titanium vanadium tungsten nitride (TiVW4N6) in Pm, neutral N monovacancy (v_N) (site 1 of 6), 24-atom supercell, referenced to the pure elements; PET-OMat-S (machine-learned potential); formation energy: 1.7 eV
In4NAs3 in Amm2, neutral As monovacancy (V_As) (site 2 of 2), 32-atom supercell, referenced to the pure elements; r2SCAN+D4; formation energy: 1.3 eV